- Ru4RhPt3 (P4mm), (110) surface, 3.8 Å film: HSE06 work function 5.30 eV
- TbCuSb2 (1 0 0) surface (P4/nmm), 8.6 Å thick: PBEsol work function 4.04 eV
- WRu2Ga (P4/mmm), (110) surface, 6.3 Å film: r2SCAN work function 4.83 eV
- Co2Ni7, film with its surfaces parallel to the (11-20) planes, approximately 8 Å thick, {211} in cubic notation, with iron replacing the outermost nickel: PBEsol work function 4.43 eV
- MnPt3Cu (Cmcm), (001) surface, 3.9 Å film: PBEsol (remark: not the ground state) work function 5.34 eV
- Ba5AgZn4 (1 1 0) surface (P4/mmm), 11.3 Å thick: HSE06 work function 2.44 eV
- SnAs (10-10) surface (P6_3/mmc), 6.9 Å thick: HISS work function 4.96 eV
- Ag2AlTe3 (Cc), (010) surface, 19.9 Å film: v2-sregTM work function 5.47 eV
- Ta6Ru7 (R-3m), (10-11) surface, 4.4 Å film: r2SCAN work function 4.16 eV
- CuZnAs (P-3m1), (0001) surface, 14.4 Å film: WC work function 5.04 eV
- Zr2NiSi2 (0 1 0) surface (C2/m), 3.9 Å thick: r2SCAN work function 4.19 eV
- ScHfNi (0 0 1) surface (Pnma), 7.6 Å thick: r2SCAN work function 2.96 eV
- Y2FeIrGa4 (Amm2), (010) surface, 8.4 Å film: PBEsol (remark: not the ground state) work function 4.08 eV
- MgRh3In2 (0 1 0) surface (Cmmm), 6.7 Å thick: PBEsol work function 4.57 eV
- MgRuCoGe (F-43m), (110) surface, 14.6 Å film: HSE06 work function 4.11 eV
- 1T-NbTe2 (P-3m1), two-dimensional structure, 1L: rVV10 work function 4.76 eV